First-principles data

Q: What does DFT (r2SCAN) give for Ge3 Pd1 Y4 (space group #25)?
A: The NN Ge–Ge separation is 2.71 angstrom, the nearest-neighbour Pd–Ge distance is 2.72 angstrom, the nearest-neighbour Y–Ge distance is 2.96 angstrom and the nearest-neighbour Y–Pd distance is 2.97 angstrom.

Q: What does r2SCAN+U give for Fe1 In2 O6 Sn1 (space group #1)?
A: The nearest-neighbour Fe–O distance is 2.03 angstrom, the nearest-neighbour Sn–O distance is 2.04 angstrom and the nearest-neighbour In–O distance is 2.11 angstrom.

Task: estimate the r2SCAN+U result for Np2O(PO4)2 (space group Cmce).
Answer: nearest-neighbour P–O distance 1.51 angstrom and nearest-neighbour Np–O distance 2.08 angstrom

Task: estimate the DFT (r2SCAN) result for La3Ge2 (space group P4/mbm).
Answer: NN Ge–Ge separation 2.65 angstrom and nearest-neighbour La–Ge distance 3.23 angstrom